HSE run on orthorhombic Mn2(BO3)F (Pnma, orthorhombic) finished: electronic contribution to the dielectric constant = 3.03, refractive index = 1.74, birefringence = 0.057, below-gap reflectance = 0.073, high-frequency polarizability α_∞ = 7.43 Å³ per formula unit
r²SCAN run on monoclinic CaGa4 (C2/m, monoclinic) finished: total e–ph coupling constant = 0.37, share of the total EPC constant due to the three lowest-frequency phonon branches = 45 %, critical temperature for superconductivity = 0.00 K, T_c (anisotropic) = 0.12 K, phonon-enhanced Sommerfeld coefficient = 2.4 mJ/(K² mol of formula units), D(E_F) including both spins = 0.15 per eV per atom
r²SCAN + SOC run on C6H8BKN4 (Cmc21), holes (remark: The holes are so heavy that they may hop rather than move in bands, which the calculation assumes) finished: S at carrier concentration 1e+18 cm⁻³ and T = 900 K = 887 uV/K, S at carrier concentration 1e+19 cm⁻³ and T = 900 K = 689 uV/K, S at carrier concentration 1e+20 cm⁻³ and T = 900 K = 490 uV/K, S at carrier concentration 1e+21 cm⁻³ and T = 900 K = 292 uV/K
r²SCAN+rVV10 run on orthorhombic Cs2CdTe2 (Ibam, orthorhombic), 300 K finished: median phonon group velocity (heat-carrying modes, minimum-κ direction) = 0.85 km s⁻¹, κ-weighted median phonon lifetime for transport along the least conductive direction = 6.0 ps
HSE06 + SOC run on tetragonal SrAg2O4 (I4_1/a, tetragonal), CB electrons finished: max. power factor/τ (T = 300 K) = 7.3 ×10¹⁰ W/(m K² s), max. power factor/τ (T = 600 K) = 16 ×10¹⁰ W/(m K² s), max. power factor/τ (T = 900 K) = 21 ×10¹⁰ W/(m K² s)
r²SCAN+U run on tetragonal CrSnRuO6 (P4_2nm, tetragonal) finished: Cr root mean square displacement (1D RMSD) at 298 K = 0.054 angstrom, Sn root mean square displacement (1D RMSD) at 298 K = 0.054 angstrom, Ru root mean square displacement (1D RMSD) at 298 K = 0.049 angstrom, O root mean square displacement (1D RMSD) at 298 K = 0.071 angstrom
r²SCAN run on orthorhombic LaCoGe2 (Cmcm, orthorhombic) finished: rms vibrational amplitude of La in the a direction at 298 K = 0.078 angstrom, rms vibrational amplitude of La in the b direction at 298 K = 0.077 angstrom, root mean square atomic displacement (La, ∥ c, 298 K) = 0.076 angstrom, rms vibrational amplitude of Co in the a direction at 298 K = 0.091 angstrom, rms vibrational amplitude of Co in the b direction at 298 K = 0.077 angstrom, root mean square atomic displacement (Co, ∥ c, 298 K) = 0.085 angstrom
r²SCAN run on YCoAl2 (Cmcm) finished: mean Y on-site force constant = 103 N/m, mean Co on-site force constant = 127 N/m, mean Al on-site force constant = 119 N/m